- hexagonal Hg3Ga [P6_3/mmc, No. 194]: PET-OMAD-S (machine-learned potential) energy of formation 0.0 eV/atom
- orthorhombic VMnB4 [Pmmm, No. 47], -2.4% biaxial strain parallel to (100): PBE theoretical band gap 0.0 eV
- monoclinic Pb3Se2Te [C2/m, No. 12], C2/m ordered phase: r2SCAN energy of formation -0.6 eV/atom
- trigonal CdHg3Zn2S6 [P3m1, No. 156]: SevenNet-l3i5 (machine-learned potential) bulk modulus 55 GPa